{"compound": "inverse spinel nickel(II) aluminate", "space_group": "Imma", "system": "neutral vacant O site (Vac_O), O-rich chemical potentials", "method": "r2SCAN+U", "E_f [eV]": 6.46}
{"compound": "Hg2ZnSe3", "space_group": "Cc", "system": "neutral vacant Se site (Vac_Se), Se-rich chemical potentials", "method": "r2SCAN+rVV10", "E_f [eV]": 1.65}
{"compound": "YIr3", "space_group": "Pm-3m", "system": "neutral vacant Ir site (Vac_Ir), Ir-rich chemical potentials", "method": "r²SCAN", "E_f [eV]": 0.64}
{"compound": "RbB4CN3", "space_group": "P63/mmc", "system": "neutral vacant N site (Vac_N), N-rich chemical potentials", "method": "r²SCAN", "E_f [eV]": 7.32}